## monoclinic AsCoZr2 (P2_1/m, no. 11)
r2SCAN results
bulk modulus K: 137 GPa

## KAu3Tl4 (P4/mmm)
r2SCAN results
bulk modulus K: 39 GPa

## cubic Co4Fe3Mn (Im-3m, no. 229)
r2SCAN results
bulk modulus K: 203 GPa

## low-temperature tetragonal CoLa2O4
r²SCAN+U results
bulk modulus K: 131 GPa

## orthorhombic BiNbO6Ti (Pna2_1, no. 33)
r²SCAN+rVV10 results
bulk modulus K: 156 GPa

## tetragonal Al3NdPt (I4mm, no. 107)
r2SCAN results
bulk modulus K: 102 GPa

## hexagonal In3Ir2Ti3 (P-62m, no. 189)
r2SCAN results
bulk modulus K: 150 GPa

## tetragonal HfMgSb (I4/mmm, no. 139)
r2SCAN results
bulk modulus K: 75 GPa

## tetragonal CGe2Mo2Th (P4/mmm, no. 123)
r²SCAN+rVV10 results
bulk modulus K: 193 GPa

## orthorhombic Cu5InSc12 (Immm, no. 71)
r2SCAN results
bulk modulus K: 75 GPa

## orthorhombic PdSe2Sn (Pmn2_1, no. 31)
r2SCAN results
bulk modulus K: 77 GPa

## cubic Cr2Ru (Fd-3m, no. 227)
r2SCAN results
bulk modulus K: 274 GPa

## orthorhombic InNZr3 (Cmcm, no. 63)
r²SCAN+rVV10 results
bulk modulus K: 139 GPa

## monoclinic CaN3W (C2/m, no. 12)
r2SCAN results
bulk modulus K: 125 GPa

## orthorhombic CrFO (Pmmn, no. 59)
r²SCAN+rVV10 results
bulk modulus K: 84 GPa

## orthorhombic CoFe2Pt5 (Pbam, no. 55)
r2SCAN results
bulk modulus K: 236 GPa

## MnAs2O6 (P-31m)
r²SCAN+U results
bulk modulus K: 153 GPa

## Sr2PdZn (Amm2)
r²SCAN+rVV10 results
bulk modulus K: 34 GPa

## rhombohedral ordered Hf0.75Zr2.25O (R32, no. 155)
r2SCAN results
bulk modulus K: 145 GPa

## tetragonal MgPd7Si2 (I4/mmm, no. 139)
r2SCAN results
bulk modulus K: 161 GPa

## LaY (P63/mmc)
r2SCAN results
bulk modulus K: 26 GPa

## tetragonal AlNbZn2 (P4/mmm, no. 123)
r2SCAN results
bulk modulus K: 137 GPa

## orthorhombic MnZn5 (Cmmm, no. 65)
r2SCAN results
bulk modulus K: 92 GPa

## cubic Al2OSc6 (Fm-3m, no. 225)
r2SCAN results
bulk modulus K: 84 GPa

## hexagonal HoIrSn (P-62m, no. 189)
r2SCAN results
bulk modulus K: 133 GPa

## triclinic O16ReSi7 (P1, no. 1)
r2SCAN results
bulk modulus K: 21 GPa

## Ni7MnS16 (R-3)
r2SCAN results
bulk modulus K: 88 GPa

## L12 Al3V
r2SCAN results
bulk modulus K: 103 GPa

## Hf5Zr2N2 (C2/m)
PBEsol results
bulk modulus K: 145 GPa

## hexagonal Co3SiTa2 (P6_3/mmc, no. 194)
r2SCAN results
bulk modulus K: 266 GPa

## monoclinic MgN6Ti5 (C2/m, no. 12)
r2SCAN results
bulk modulus K: 274 GPa

## monoclinic CdCu2In2Se5 (Cm, no. 8)
r2SCAN results
bulk modulus K: 59 GPa